Simulation summary

## monoclinic Rb2HfCl4Br2 (C2/m)
PET-OMat-S (machine-learned potential) results
Voigt–Reuss–Hill shear modulus: 2.08 GPa
E_VRH: 5.66 GPa
isotropic Poisson ratio (VRH): 0.357
polycrystalline longitudinal sound velocity: 1.628 km/s
shear sound speed (polycrystalline): 0.768 km/s
Debye temperature derived from elastic moduli: 79.45 K

## triclinic CsRbLi2SnO4 (P-1)
MACE-MPA-0+D3(BJ) (machine-learned potential) results
Voigt–Reuss–Hill shear modulus: 20.57 GPa
E_VRH: 52.31 GPa
isotropic Poisson ratio (VRH): 0.271
polycrystalline longitudinal sound velocity: 3.844 km/s
shear sound speed (polycrystalline): 2.153 km/s
Debye temperature derived from elastic moduli: 276.1 K